First-principles data

[HSEsol] cubic Ag1 Mg2 Y1 in F-43m: calculated band gap = 0.0 eV
[BEEF-vdW] Au2ZnSnTe4 in I-42m, on the lattice of Ag2ZnSnTe4: calculated band gap = 0.0 eV
[HSE06+D3(BJ)] triclinic Cl4 Ga1 Hg1 in P-1: calculated band gap = 3.9 eV
[r²SCAN] Zr3Pb in Cmcm: calculated band gap = 0.0 eV; vs measured: Zr3Pb (A15, Pm-3n): band gap = 0 eV (a metal, no gap)
[HSE06] monoclinic Al6 As4 Ga1 Sb3 in C2/m: calculated band gap = 0.0 eV
[mBJ] rhombohedral Ga1 O3 Sb1 in R3m: calculated band gap = 4.4 eV
[MS2] orthorhombic Mg1 Pd5 in Cmmm, pressurized to 3 GPa: calculated band gap = 0.0 eV
[r²SCAN] hexagonal Se1 V1 in P6_3/mmc, +1% strain applied along the [0001] axis (remark: not the ground state; doubtful: the gap is so narrow that the bands may be crossed or inverted): calculated band gap = 0.0 eV